Calculated properties

trigonal GaAlPAs (space group P3m1, trigonal), +1% biaxial strain in the (0001) plane by DFT (LDA) -> average electron effective mass 0.15 m_e